First-principles data

1. a-InGaZnO₄ model prepared by cooling at 270 K/ps, O atom (neighbours Zn at 1.93 Å (which has 4 O), Zn at 2.09 Å (4 O), In at 2.18 Å (4 O), In at 2.23 Å (6 O); 3.15 Å from the defect) at an O vacancy (charge 0; the missing O was bonded to 2 In and 1 Ga; nearest metals In at 1.7 Å, In at 1.8 Å, Ga at 2.4 Å, Ga at 3.5 Å and In at 3.7 Å): LAK ΔSCF on r2SCAN geometries (remark: not checked against measurements; a learned potential made the glass; includes a lasting rearrangement of the glass) O 1s core-level shift (CLS) from the mean O binding energy in the pristine film -0.19 eV